Within PBEsol, the In impurity on the (111) surface of copper [Fm-3m, #225] (In adsorbed against a close-packed step (type B, triangular microfacet), adatom spacing 7.6 Å along the step, unreconstructed vicinal (332) with 11.7 Å terraces) is found to have a height above the unrelaxed step edge of 0.15 Å, an offset from the unrelaxed step edge towards the lower terrace of 2.28 Å and a shortest In-Cu distance of 2.66 Å. Within PBEsol, adsorbed atomic S on the (111) surface of Pt [Fm-3m] (unreconstructed, with the A step (close-packed, with a square microfacet), on the vicinal (557) surface with terraces 13.6 Å wide, one S per 8.3 Å of step, with S at the step, bonded to 2 Pt of the step's edge and 2 Pt of the step's foot) is found to have a height above the unrelaxed step edge of -0.18 Å, an offset from the unrelaxed step edge towards the lower terrace of 1.55 Å and a shortest S-Pt distance of 2.31 Å. Within PBEsol, adsorbed atomic F on the (110) surface of Mo [Im-3m] (unreconstructed, with the step along [1-11], on the vicinal (5 4 -1) surface with terraces 11.5 Å wide, one F per 8.1 Å of step, with F at the step, bonded to 1 Mo of the step's edge) is found to have a height above the unrelaxed step edge of 1.66 Å, an offset from the unrelaxed step edge towards the lower terrace of 0.85 Å and a shortest F-Mo distance of 1.88 Å. Adsorbed Cl* on the (111) facet of elemental silver [Fm-3m, #225] (Cl in an hcp site at the close-packed B-type step (triangular microfacet) of unreconstructed vicinal (332), coordinated to 1 step-edge Ag and 2 terrace Ag, terrace width 13.2 Å, one Cl per 8.6 Å of step) was studied in PBEsol, where its height above the unrelaxed step edge equals 1.93 Å, its offset from the unrelaxed step edge towards the lower terrace equals -1.56 Å and its shortest Cl-Ag distance equals 2.56 Å. The In impurity on the (111) surface of palladium [Fm-3m, #225] (In dopant occupying a step-edge Pd lattice site, one dopant per 8.2 Å step length, non-reconstructed (332) vicinal slab, 12.7 Å terraces, close-packed B-step with a triangular microfacet) was studied in PBEsol, where its height above the unrelaxed step edge equals 0.02 Å, its offset from the unrelaxed step edge towards the lower terrace equals -0.04 Å and its shortest In-Pd distance equals 2.73 Å. Adsorbed C* on the (0001) facet of ruthenium metal [P6₃/mmc, #194] (unreconstructed vicinal (01-19) surface, alternating A and B steps, mean terrace width 10.5 Å, one C per 8.1 Å of step, C in an hcp site at the close-packed A step (square microfacet), bound to 2 step-edge and 1 terrace Ru atoms) was studied in PBEsol, where its height above the unrelaxed step edge equals 0.84 Å, its offset from the unrelaxed step edge towards the lower terrace equals -0.70 Å and its shortest C-Ru distance equals 1.91 Å.